Calculated properties

We ran r²SCAN+rVV10 on m-phase ZrO2 (P21/c) with a germanium content of 6.25% of all cations (film constrained in plane to the (001) net of the polar phase, biaxially strained by 0%, own lowest-energy orientation, alloy modeled by one Zr30Ge2O64 SQS) and found that its Z*(Ge), mean is 4.48 e, its Z*(Zr), mean is 5.28 e and its Z*(O), mean is -2.62 e.

When tetragonal Hf0.5Zr0.5O2:Ge (P42/nmc, Ge at 6.25% of cations) (film constrained in plane to the (111) net of the polar phase, biaxially strained by -1%, own lowest-energy orientation, alloy modeled by one Hf15Zr15Ge2O64 SQS) is calculated with r²SCAN+rVV10 (remark: the tetragonal cell is distorted, and is tetragonal only on average), the Z*(Ge), mean is 3.96 e, the Z*(Hf), mean is 5.24 e, the Z*(Zr), mean is 5.32 e and the Z*(O), mean is -2.60 e.

When monoclinic (P21/c) Hf0.5Zr0.5O2 with Ge on 6.25% of the cation sites (stress-free, one quasi-random Hf15Zr15Ge2O64 cell) is calculated with r²SCAN+rVV10, the Z*(Ge), mean is 4.44 e, the Z*(Hf), mean is 5.15 e, the Z*(Zr), mean is 5.25 e and the Z*(O), mean is -2.58 e.

We ran r²SCAN+rVV10 on germanium-doped Hf0.5Zr0.5O2 in the polar Pca2_1 phase, Ge on 18.8% of cation sites (relaxed lattice parameters and positions (zero stress), one Hf13Zr13Ge6O64 SQS, no configurational averaging) (remark: the polar phase is strongly distorted; the cell is held, and may deform if free) and found that its Z*(Ge), mean is 4.36 e, its Z*(Hf), mean is 5.25 e, its Z*(Zr), mean is 5.29 e and its Z*(O), mean is -2.55 e.

When Ge,Ti-codoped polar orthorhombic ZrO2 (Pca2₁) with 3.12% Ge and 3.12% Ti on the cation sites (relaxed lattice parameters and positions (zero stress), one Zr30GeTiO64 SQS, no configurational averaging) is calculated with r²SCAN+rVV10, the Z*(Ge), mean is 4.44 e, the Z*(Zr), mean is 5.38 e, the Z*(Ti), mean is 5.36 e and the Z*(O), mean is -2.67 e.

When m-phase ZrO2 (P21/c) with a germanium content of 3.12% of all cations (relaxed lattice parameters and positions (zero stress), one Zr31GeO64 SQS, no configurational averaging) is calculated with r²SCAN+rVV10, the Z*(Ge), mean is 4.50 e, the Z*(Zr), mean is 5.29 e and the Z*(O), mean is -2.64 e.